DFT results

We ran r²SCAN on N on O's site near the interface of SiO2 on Si(001) (5.5 Å from interface 2 in a-SiO2, coordinated by 2 Si) (remark: one site in one model; shallow levels aren't counted) and found that its stable charge across the gap of Si is -1 e.
When interstitial H near the Si(001)/Si2N2O interface (depth of 0.4 Å in amorphous Si2N2O from interface 2, 1 N neighbor(s) in charge state +1, 1 N neighbor(s) in charge state -1) is calculated with TASK (remark: one site in one model; shallow levels aren't counted), the stable charge across the gap of Si is 1 e.
When interstitial Li near the interface of HfO2/SiO2 on Si(001) (model 2) (2.3 Å into the amorphous SiO2 from interface 3, the second interface of SiO2 with HfO2, bonded to 2 O at charge +1) is calculated with HSE06 (remark: one site in one model; shallow levels aren't counted), the stable charge across the gap of Si is 1 e.
When a silicon monovacancy near the interface of HfO2 with the (001) face of silicon (1.7 Å inside the Si from Si/HfO2 interface 1 (top (001) face of Si), site with 4 bonds to Si) is calculated with r²SCAN (remark: one site in one model; shallow levels aren't counted; the defect moves or rebonds away from this site; includes a wider rearrangement of the stack), the stable charge across the gap of Si is 0.00 e.
When a Si vacancy decorated with 4 H atoms near the interface of Si3N4 on Si(001) (d_int = 3.8 Å (in Si, from interface #1)) is calculated with HSE06 (remark: one site in one model; shallow levels aren't counted), the stable charge across the gap of Si is 0.00 e.
When P_Si in the vicinity of the Si4O5N2/Si(001) interface (d_int = 1.0 Å (in Si, from interface #1)) is calculated with HSE06 (remark: one site in one model; shallow levels aren't counted), the stable charge across the gap of Si is 1 e.